Simulation summary

| Formula | Space group | Functional | Result |
|---|---|---|---|
| Mg3Sn | P63/mmc | DFT (r2SCAN) | rms displacement at 298 K (Mg, c) 0.128 Å; rms displacement at 298 K (Mg, perpendicular to c) 0.123 Å; rms displacement at 298 K (Sn, c) 0.118 Å; rms displacement at 298 K (Sn, perpendicular to c) 0.112 Å |
| BeK2O2 | P21/c, No. 14 | DFT (r2SCAN) | rms displacement at 298 K (K, a) 0.141 Å; rms displacement at 298 K (K, b) 0.142 Å; rms displacement at 298 K (K, c) 0.138 Å; rms displacement at 298 K (Be, a) 0.120 Å; rms displacement at 298 K (Be, b) 0.119 Å; rms displacement at 298 K (Be, c) 0.112 Å |
| alpha-hafnium | - | DFT (r2SCAN) | rms displacement at 298 K (Hf, c) 0.071 Å; rms displacement at 298 K (Hf, perpendicular to c) 0.073 Å |
| double perovskite Ca2O6SbSc | - | DFT (r2SCAN) | rms displacement at 298 K (Sb, a) 0.051 Å; rms displacement at 298 K (Sb, b) 0.050 Å; rms displacement at 298 K (Sb, c) 0.050 Å; rms displacement at 298 K (O, a) 0.078 Å; rms displacement at 298 K (O, b) 0.079 Å; rms displacement at 298 K (O, c) 0.080 Å |